Calculated properties

Within rev-vdW-DF2//r2SCAN+rVV10, the reaction O-Zr(NEtMe)2(OH)* + H2O → O-Zr(NEtMe)(OH)2* + HNEtMe (co-reactant's ligand exchange; following O-H* + Zr(NEtMe)4 → O-Zr(NEtMe)3* + HNEtMe and then O-Zr(NEtMe)3* + H2O → O-Zr(NEtMe)2(OH)* + HNEtMe; the grafted Zr is bonded to one O and one OH of the surface) on α-cristobalite SiO2(101) at a hydroxyl coverage of 4.9 nm⁻² (one OH per silanol Si) (1.63 nm² surface cell) (remark: not checked against measurements) is found to have an E_ads before reaction (negative = bound) of -0.81 eV, a reaction energy after byproduct desorption, relative to the separated reactants of -0.60 eV, a ΔE_rxn from separated reactants to products still adsorbed on the surface of -1.46 eV and an E_des of the gas-phase product of 0.86 eV.